Calculated properties

With r2SCAN meta-GGA, we obtain for Cd1 Ir9 Mg2 (Imm2) an avg. distance from Cd to its 12 NNs of 2.774 Å.